Simulation summary

crystal & space group & case & method & formation energy [eV] \\
\hline
ordered CaMg0.5Zn0.5Bi2 & I-4m2 & neutral vacant calcium site (Va(Ca)), 32-atom simulation cell, with respect to the elemental phases & r2SCAN & 2.65 \\